First-principles data

Calculations on a neutral silicon-on-cobalt antisite defect (SiCo) in IrCoSi$_{2}$ (P2$_{1}$) (32-atom cell) with PBE yield an average outward displacement of the defect's nearest neighbors of 0.037 Å and a largest atomic shift in the host crystal of 0.318 Å.
Calculations on a neutral carbon vacancy (VC) (site 2 of 2) in Nb$_{4}$CP$_{3}$ (P3m1) (48-atom cell) with r2SCAN yield an average outward displacement of the defect's nearest neighbors of 0.189 Å and a largest atomic shift in the host crystal of 0.243 Å.
With PBE, we obtain for a neutral molybdenum vacancy (VMo) (site 2 of 2) in ordered W$_{0.25}$Mo$_{0.75}$N (P$\bar{3}$m1) (32-atom cell) an average outward displacement of the defect's nearest neighbors of 0.004 Å and a largest atomic shift in the host crystal of 0.097 Å.
With PBEsol, we obtain for a neutral fluorine vacancy (VF) (site 2 of 5) in Sr$_{3}$CaHF$_{7}$ (Amm2) (24-atom cell) an average outward displacement of the defect's nearest neighbors of 0.001 Å and a largest atomic shift in the host crystal of 0.052 Å.
Calculations on a neutral magnesium vacancy (VMg) in MgSiN$_{2}$ (P3m1) (36-atom cell) with PBEsol yield an average outward displacement of the defect's nearest neighbors of -0.048 Å and a largest atomic shift in the host crystal of 0.144 Å.
Calculations on a neutral nickel vacancy (VNi) (site 2 of 3) in Fe$_{3}$CoNi$_{8}$ (Cmmm) (24-atom cell) with PBE yield an average outward displacement of the defect's nearest neighbors of -0.022 Å and a largest atomic shift in the host crystal of 0.077 Å.
Calculations on a neutral Mg vacancy in hcp Mg (P63/mmc) (36-atom cell) with PBEsol yield an average outward displacement of the defect's nearest neighbors of -0.022 Å and a largest atomic shift in the host crystal of 0.028 Å.
Calculations on a neutral antimony vacancy (VSb) (6-fold site) in Sr$_{3}$Zn$_{4}$Sb$_{4}$ (C2/m) (33-atom cell) with PBEsol yield an average outward displacement of the defect's nearest neighbors of -0.661 Å and a largest atomic shift in the host crystal of 1.850 Å.
With PBEsol, we obtain for a neutral P-on-As antisite in Ta2AsP (Imm2) (36-atom cell) an average outward displacement of the defect's nearest neighbors of -0.045 Å and a largest atomic shift in the host crystal of 0.047 Å.
With PBEsol, we obtain for a neutral oxygen vacancy (VO) (next to 2 Ge and 2 Mg) in MgGeO$_{3}$ (R32) (40-atom cell) an average outward displacement of the defect's nearest neighbors of -0.004 Å and a largest atomic shift in the host crystal of 0.190 Å.
Calculations on a neutral gadolinium-on-indium antisite defect (GdIn) in GdInN$_{2}$ (R$\bar{3}$m) (28-atom cell) with PBE yield an average outward displacement of the defect's nearest neighbors of 0.018 Å and a largest atomic shift in the host crystal of 0.057 Å.
With rev-vdW-DF2, we obtain for a neutral tellurium vacancy (VTe) (next to 3 W) in TaWTe$_{4}$ (P$\bar{6}$m2) (24-atom cell) an average outward displacement of the defect's nearest neighbors of -0.213 Å and a largest atomic shift in the host crystal of 0.244 Å.
Calculations on a neutral tungsten vacancy (VW) in TaW$_{2}$N$_{3}$ (P$\bar{6}$m2) (24-atom cell) with PBE yield an average outward displacement of the defect's nearest neighbors of 0.046 Å and a largest atomic shift in the host crystal of 0.097 Å.
With PBE+D3(BJ), we obtain for a neutral tellurium-on-antimony antisite defect (TeSb) in Cd$_{2}$SbAuTe$_{5}$ (P3m1) (36-atom cell) an average outward displacement of the defect's nearest neighbors of 0.049 Å and a largest atomic shift in the host crystal of 0.201 Å.
With PBEsol, we obtain for a neutral Ir-on-Rh antisite in IrRh4Al5 (P4/m) (30-atom cell) an average outward displacement of the defect's nearest neighbors of 0.008 Å and a largest atomic shift in the host crystal of 0.009 Å.
Calculations on a neutral Nb vacancy in NbMoTe4 (P-6m2) (24-atom cell) with rVV10 yield an average outward displacement of the defect's nearest neighbors of 0.002 Å and a largest atomic shift in the host crystal of 0.100 Å.